Calculated properties

| formula | symmetry | method | atomic volume [A^3/atom] |
|---|---|---|---|
| Na6PoO5 | No. 107 | r²SCAN | 14.2 |